Simulation summary

When Ca3FeCu2O6 (space group C2/m) is calculated with PBEsol+SOC (remark: doubtful: it includes the strain energy of another functional's geometry), the mixing enthalpy with respect to P4/mmm CaCuO2 and P4/mmm CaFeO2 is -25.72 meV atom⁻¹.